First-principles data

At the DFT-LDA level, trigonal Rh₉Ta₂Zr (space group P-3m1, no. 164) shows a D(E) averaged from about 0.4 eV below to about 0.4 eV above EF of 0.715 states/eV per atom.
According to HSE06 hybrid DFT, orthorhombic Ga₃Y₂N₅ (space group Imm2, no. 44) has an enthalpy of formation of -0.86 eV atom⁻¹.
At the HSE06 hybrid DFT level, Li6PO5I (space group F-43m) shows a mass per unit volume of 3.134 g/cm^3, a mean nearest-neighbour (NN) spacing of 1.870 Å, a unit-cell parameter a of 8.398 Å and an average of the 12 shortest interatomic distances from the I site of 2.973 Å.
According to DFT (PBEsol), Hf3NbCN2 (space group I4mm) has a c33 of 424.6 GPa, a c44 of 126.1 GPa, a Poisson's ratio (Hill) of 0.277, a polycrystalline P-wave velocity of 5.742 km s⁻¹, an aggregate shear-wave velocity VS of 3.188 km s⁻¹ and a θD from elastic constants of 450.0 K.
According to DFT (PBEsol), tetragonal AuRu₂Y₃ (space group P4/mmm, no. 123) (ε_[100] = +3%, uniaxial) has a volume of 20.2 A^3/atom.
According to optB88-vdW, Ti2NbIn (space group P4/mmm) has a D(E) averaged from about 0.2 eV below to about 0.2 eV above EF of 1.031 states/eV per atom and an average vF of 3.155 10⁵ m/s.
At the HSE06 hybrid DFT level, IrRhAl4 (space group C2/m) shows a frequency of the lowest Γ-point optical mode (negative values denote imaginary frequencies) of 114.6 cm-1.
At the DFT (PBEsol) level, trigonal YLi₂NaP₂ (space group P-3m1, no. 164) shows a θD from elastic constants of 497.8 K.